Simulation summary

With PBE+D3, we obtain for Ga2SeS [P63mc] (+1% uniaxial strain along [1-100]) a computed minimum direct energy gap of 0.926 eV. Calculations on monoclinic Hf3Nb2Mo3N8 [Pm] with PBEsol yield an E_form of -1.1 eV atom⁻¹. With PBEsol, we obtain for ZrSi3C3Sn [P3m1] a crystallographic density D_x of 4.762 g/cm³, a mean nearest-neighbour (NN) spacing of 2.017 Å, a unit-cell edge length a of 3.195 Å, a unit cell dimension c of 13.03 Å and a mean distance between the zirconium site and the 4 closest atoms of 2.796 Å. Calculations on trigonal YLuAl2O6 [P-3m1] (uniaxial [0001] strain of +3.6%, laterally clamped) with r2SCAN yield a hole eff. mass (directional harmonic avg.) of 1.319 m_0, a strain energy per atom of 12.47 meV per atom and a uniaxial normal stress (compression negative) of 9.917 GPa. Calculations on tetragonal Zr2PtZn [P4mm] with PBE yield an E_form of -0.6 eV atom⁻¹. Calculations on orthorhombic W2SSe3 [Pmn2_1] (under biaxial strain of -2.25% in the (001) plane, other dimensions fixed) with GFN1-xTB (tight binding) (remark: doubtful) yield a hole eff. mass (directional harmonic avg.) of 0.852 m_0. With PBE, we obtain for monoclinic Pd2Ni2GeSi3 [Pm] a unit-cell edge length a of 5.476 Å, a cell parameter along the b axis of 3.445 Å, a unit cell dimension c of 5.964 Å, a crystallographic density D_x of 7.189 g/cm³, a mean nearest-neighbour (NN) spacing of 2.358 Å and an angle between the a and c axes of the conventional cell of 90.43 degrees. With r2SCAN, we obtain for HfTi4NbC6 [P3m1] an atomic volume of 11 Å^3/atom. With PBE, we obtain for orthorhombic Ni3InSn [Pnma] a largest single-site spin moment (m_max) of 0.000 μ_B. With PBEsol, we obtain for trigonal YScAlN3 [P3m1] (remark: without LO-TO splitting) a maximum zone-center phonon frequency (no LO-TO splitting) of 660 cm^-1. With PBEsol, we obtain for rhombohedral MnFeCo3Ni3 [R-3m] (ε_biax = -0.8% in the (0001) plane) an ε_zz (z normal to the (0001) plane) of 0.324 %. With PET-OMAD-S (machine-learned potential), we obtain for PbCdS2 [P3m1] an atomic volume of 29 Å^3/atom. Calculations on hexagonal W3MoS8 [P-6m2] (ε_biax = +3% in the (0001) plane) with PBE+D3(BJ) yield an atomic volume of 18 Å^3/atom. Calculations on orthorhombic MnSnO4 [Cmmm] with PBE yield an E_form of -1.6 eV atom⁻¹. Calculations on tetragonal Mn2GaAlGe2 [P4mm] with LDA (remark: doubtful: it includes the strain energy of another functional's geometry) yield an E_form of -0.2 eV atom⁻¹. Calculations on Sc2Ti2Se7 [C2/m] with vdW-DF2 yield a computed minimum direct energy gap of 0.700 eV. Calculations on trigonal Ga6Al2P7As [P3m1] (ε_biax = +1.5% in the (0001) plane) with r2SCAN yield an effective mass of electrons of 0.19 m_0. Calculations on monoclinic PtNi3Si4 [Pm] (ε_biax = -0.8% in the (001) plane) with PBEsol yield a unit-cell edge length a of 5.188 Å, a cell parameter along the b axis of 3.382 Å, a unit cell dimension c of 11.43 Å, a crystallographic density D_x of 8.011 g/cm³, a mean nearest-neighbour (NN) spacing of 2.301 Å and a minimum first-shell coordination distance d_min of Ni of 2.218 Å. Calculations on orthorhombic FeCoPdMn [Pmmm] with BLYP yield a N(E) within ~0.2 eV of E_F of 1.606 states/eV per atom, a mean carrier speed at the Fermi energy of 2.550 10⁵ m/s, a spin polarization near the Fermi level of 16.73 % and a largest single-site spin moment (m_max) of 2.181 μ_B. Calculations on Al2NP [P3m1] with PET-MAD-S 1.6 (machine-learned potential) yield an elastic tensor component C44 of 61.25 GPa. With PBEsol, we obtain for HfSn3Se8 [Pmmm] a crystallographic density D_x of 6.398 g/cm³, a mean nearest-neighbour (NN) spacing of 2.770 Å, a unit-cell edge length a of 5.201 Å, a cell parameter along the b axis of 5.647 Å, a unit cell dimension c of 10.31 Å and a mean distance between the selenium site and the 4 closest atoms of 2.853 Å. With PBEsol, we obtain for monoclinic Pt3IrSi4 [Cm] (uniaxial [001] strain of -1.5%, laterally clamped) a computed E_g of 0.0 eV. With PBE+D3, we obtain for a 2D sheet of MgCaCl4 a CBM depth below vacuum of 2.8 eV. With RPBE, we obtain for orthorhombic NaLaHf2S6 [Amm2] an effective mass of electrons of 0.40 m_0.